Calculated properties

formula; system; functional; remark; quadrupole coupling C_Q of ¹⁷O [MHz]; field-gradient asymmetry η
reduced-density amorphous InGaZnO4 (ρ = 4.75 g cm⁻³); "O atom (bonded to 1 In and 2 Zn; to 2 In and 2 Zn without the defect; 2.21 Å from the defect) at interstitial H (charge -1; as a hydroxyl; nearest metals In at 2.5 Å, Zn at 2.6 Å, In at 2.8 Å, Zn at 2.8 Å and Zn at 2.8 Å)"; r²SCAN; "such values missed their lab check; a learned potential made the glass; metals trap two of the electrons, and in HSE06 such forms are almost never as stable as charge +1; includes a lasting rearrangement of the glass"; -3.56; 0.69